DFT results

1. gas-phase reaction MoCp2 + Si(OH)(NH2)3 → MoH(OSi(NH2)3)Cp2, second reactant: a molecular model of a silanol on nitride; surface modeled: silicon nitride: ωB97X-D3(BJ) Hirshfeld charge on Mo in the product 0.51 e